According to r²SCAN+rVV10, the band of the O-H stretch of OH bonded to Ru and Si (one mode per cell) at the reacting site before the step O-Ru(C5H5)* + HCOOH → O-Ru(O2CH)* + CpH (earlier: RuCp2 binds at O-H and loses Cp as CpH) on α-cristobalite SiO2(101) with 4.9 single silanols per nm² (1.6 nm² cell) has an average length of the bonds undergoing the stretching vibration of 0.963 angstrom and a longitudinal Cartesian force constant between the bonded atoms of 48.7 eV/Å².